Calculated properties

At the PBEsol on HSE06 geometries level, a defect pair of an Al-on-Zr substitution and a N-on-O substitution in monoclinic zirconia (P2_1/c) (charge +1, spin 1/2, on the O site with 3 Zr at a mean 2.09 Å, about C1 symmetry, nucleus: Zr with 7 O at 2.01 to 2.36 Å, 3.28 Å from the atom with the most spin) (remark: this charge is never the stable one) shows a quadrupole coupling eQVzz/h of ⁹¹Zr of 34.1 MHz and a net spin on the atom (in its Voronoi cell) of 0.012 electrons. According to hybrid DFT (HSE06), a Sc-on-Hf substitution in HfZrO4 (HZO) (Pc) (polar orthorhombic phase, Hf and Zr in alternate (001) planes, charge 0, spin 1/2, about C1 symmetry, nucleus: Zr with 7 O at 2.02 to 2.27 Å, 2.27 Å from the atom with the most spin) (remark: a lower, rearranged state exists) has a quadrupole coupling eQVzz/h of ⁹¹Zr of -35.0 MHz, a field-gradient asymmetry η of 0.30, a net spin on the atom (in its Voronoi cell) of -0.010 electrons, a net s spin on the atom (in its PAW sphere) of -0.002 electrons and a net d spin on the atom (in its PAW sphere) of -0.007 electrons. At the PBEsol on HSE06 geometries level, a defect pair of a Zr-on-La substitution and an O vacancy defect in hexagonal lanthanum oxide (charge -2, spin 3/2, on the O site with 4 La at a mean 2.39 Å, about C3v symmetry, nucleus: Zr with 3 O at 2.06 Å, part of the defect, 3.42 Å from the atom with the most spin) (remark: not checked against measurements) shows a quadrupole coupling eQVzz/h of ⁹¹Zr of -78.7 MHz. At the PBEsol on HSE06 geometries level, F on O's site next to a vacancy of O in ZrSiO4 (I41/amd) (charge -2, spin 1/2, about Cs symmetry, nucleus: Zr with 7 O at 2.23 to 2.79 Å and 1 Si at 2.52 Å, with the most spin) (remark: not checked against measurements) shows a quadrupole coupling eQVzz/h of ⁹¹Zr of 8.26 MHz. According to hybrid DFT (HSE06), Zr on Si's site next to interstitial Cu in α-quartz SiO2 (P3221) (charge 0, spin 1/2, about C1 symmetry, nucleus: Zr with 4 O at 1.93 to 2.00 Å and 1 Cu at 2.61 Å, part of the defect, 2.61 Å from the atom with the most spin) (remark: not checked against measurements; this charge is never the stable one) has a quadrupole coupling eQVzz/h of ⁹¹Zr of 31.3 MHz and a field-gradient asymmetry η of 0.72. According to hybrid DFT (HSE06), a defect pair of an Y-on-Hf substitution and a Zr-on-Hf substitution in HfO2 (hafnium oxide) (Pca2_1) (charge +1, spin 1, about C1 symmetry, nucleus: Zr with 7 O at 2.03 to 2.26 Å, part of the defect, 4.37 Å from the atom with the most spin) (remark: the electron may be partly the host's own) has a quadrupole coupling eQVzz/h of ⁹¹Zr of -17.0 MHz, a field-gradient asymmetry η of 0.86 and a net spin on the atom (in its Voronoi cell) of 0.000 electrons. At the DD-PBE0 on HSE06 geometries level, a defect pair of an O-on-N substitution and a Zr-on-Al substitution in 2H-aluminum nitride (charge 0, spin 1, about Cs symmetry, nucleus: Zr with 4 N at 2.10 to 2.69 Å and 1 O at 2.21 Å, part of the defect and with the most spin) (remark: not checked against measurements; the ground state is unsure) shows a quadrupole coupling eQVzz/h of ⁹¹Zr of -11.7 MHz.